When an orthorhombic (Pca2_1) Hf0.5Zr0.5O2(001) ferroelectric capacitor with N-terminated TiN(111) electrodes at zero bias (8 cation planes thick, ordered alloy, rock-salt TiN strained to fit the film, abrupt single-domain model, polarization counted from cubic fluorite, with 1 O removed for each outermost cation at its top interface, at the top electrode) is calculated with LDA on r2SCAN+rVV10 geometries (remark: the same calculation in r2SCAN+rVV10 missed its lab check; an electrode reconstructed; includes any change in the interface's bonding), the electron barrier with polarization pointing away from the electrode minus that with it pointing toward the electrode is 1.51 eV.